Simulation summary

- fluorinated monoclinic HfO2(001), with 7.6 bridging F per nm², surface Hf atom (bonded to 4 O and 2 F, and to Cl of the adsorbate; 1.0 Å below the adsorbate-free surface's top heavy atom) beside intact adsorbed MoO2Cl2, coverage 0.95 per nm²: r2SCAN on r2SCAN+rVV10 geometries (remark: one of several forms of this termination; the surface is metastable, as it has a lower form; partly dissociated, with a bond stretched by over 18%) Bader effective charge of hafnium in the ground state 2.67 e, Bader charge on Hf in the core-hole state, including the charge of the hole 2.81 e